DFT results

Compound  Symmetry  Theory  Result
rhombohedral Mg2Cd2ZnTe5  #160  HSE06 hybrid DFT  calculated band-gap energy 1.97 eV
orthorhombic MgThN2  #59  r2SCAN meta-GGA  E_form -1.42 eV/atom
orthorhombic PdIn  #62  AM05  electronic DOS in a window of about ±0.2 eV centered on the Fermi energy 0.398 states/eV per atom
orthorhombic Zn3Se2Te  #25  DFT (PBEsol)  transverse sound velocity vt of the polycrystalline aggregate 2.208 km s⁻¹; Debye temperature (elastic) 254.2 K